Computed values

Formula & Space group & Method & Remark & E$_{mix}$ (ref. HfTiZnN and HfSnZnN, both Cmcm) [meV/atom] \\
\hline
Hf2TiSnZn2N2 & Amm2 & optB86b-vdW & doubtful: it includes the strain energy of another functional's geometry & 253.9 \\